DFT results

1. FeNi<sub>6</sub>Ge [Fm-3m]: r²SCAN volume 11.0 Å³ per atom